DFT results

BiRu2Sb (space group P21/c, no. 14), superlattice, 2/2 stacking / DFT (r2SCAN) / formation energy 0.07 eV/atom
ZnRu4V2Si (space group P4/mmm, no. 123), superlattice, 1/1 stacking / TM (remark: doubtful: it includes the strain energy of another functional's geometry) / formation energy -0.53 eV/atom
Cd2HgSe2Te (space group Imm2) / hybrid DFT (HSE06) / formation energy -0.57 eV/atom
V6AlGa (space group Pm-3), 1 + 1 superlattice / hybrid DFT (HSE06) (remark: doubtful: it includes the strain energy of another functional's geometry) / formation energy -0.24 eV/atom
Rh3Ti (space group Pm-3m, no. 221) / DFT (PBEsol) / formation energy -0.65 eV/atom
NiCoIr2Cr2 (space group Pm, no. 6), superlattice, 1/1 stacking / MACE-MPA-0 (machine-learned potential) / formation energy -0.10 eV/atom
NiPd2Ta (space group I4/mmm, no. 139) / SevenNet-0 (machine-learned potential) / formation energy -0.42 eV/atom
PtTaSe3Te (space group P3m1, no. 156) / optB88-vdW (remark: doubtful: it includes the strain energy of another functional's geometry) / formation energy -0.43 eV/atom
Cu4PtNiLa2 (space group Pm, no. 6), superlattice, 1/1 stacking / PET-OMat-S (machine-learned potential) / formation energy -0.36 eV/atom
Sn2Au3Ag3 (space group Pmn21, no. 31), superlattice, 2/2 stacking / DFT (PBEsol) / formation energy -0.05 eV/atom
CuInSeS (space group Pm), 2 + 2 superlattice / DFT (PBEsol) / formation energy -0.46 eV/atom
Ni4Ti (space group R-3m, no. 166) / hybrid DFT (HSE06) (remark: doubtful: the cell isn't fully relaxed) / formation energy -0.02 eV/atom